Simulation summary

| formula | symmetry | case | measured | theory | electron affinity (EA) [eV] |
|---|---|---|---|---|---|
| zincblende AlAs | F-43m | (110) face, 22.3 Å thick film | AlAs (F-43m): electron affinity = 3.5 eV (300 K) | LAK | 4.08 |